Simulation summary

- La4AuZn in Pnma, orthorhombic: r²SCAN density of states at the Fermi level 0.99 per eV per atom